1. MoWSSe3 (P3m1), -3% strain applied along the [0001] axis: GFN1-xTB (tight binding) (remark: doubtful: it relaxed to a cell whose proportions differ from the given one's by over 8%) average electron effective mass 0.91 m_e
2. In3Ga4AlS8 (P3m1): LDA average electron effective mass 0.17 m_e
3. ordered Mg0.25Zn0.75O (Cc), (001) biaxial strain, ε = -1%: GLLB-SC average electron effective mass 0.30 m_e
4. Ba2ZrSnO6 (Fm-3m), -0.75% uniaxial strain along [111]: RPBE average electron effective mass 0.45 m_e
5. CaSrZr2O6 (P4/mmm): PBE average electron effective mass 0.49 m_e
6. InGaZnO4 (R3m): PBE average electron effective mass 0.18 m_e [experiment: InGaZnO4 (amorphous): electron mass = 0.34 m_e]
7. Pb3MgSnS5 (I4mm), (100) biaxial strain, ε = +2%: PBEsol (remark: doubtful: the gap is so narrow that the bands may be inverted) average electron effective mass 0.25 m_e
8. PbCdTe2 (Pmn21): GLLB-SC average electron effective mass 0.46 m_e
9. HfSn3O8 (P-42m), at 4 GPa: PBEsol average electron effective mass 0.23 m_e
10. 8H-ZnS (P63mc), (0001) biaxial strain, ε = +2.4%: PBE average electron effective mass 0.17 m_e [experiment: unstrained ZnS (phase not stated): electron mass = 0.28 m_e (300 K)]
11. ZnSnO2 (P4mm): rev-vdW-DF2 average electron effective mass 0.34 m_e
12. Sb2O3 (Fd-3m): r2SCAN+D3(BJ) average electron effective mass 0.56 m_e
13. Pb2ZrTiO6 (Pmm2): r²SCAN (remark: doubtful) average electron effective mass 1.21 m_e
14. SnSSe (P-3m1), (0001) biaxial strain, ε = +1%: PBE+D3(BJ) average electron effective mass 0.32 m_e
15. Al3B5N8 (Imm2): rev-vdW-DF2 average electron effective mass 0.81 m_e
16. β-quartz SiO2, uniaxially strained by +1.5% along [1-100], zero transverse strain: r²SCAN average electron effective mass 0.52 m_e [experiment: SiO2 (amorphous): electron mass = 0.5 m_e (film, tunnelling effective mass, thermally grown thin oxide, Fowler-Nordheim tunnelling)]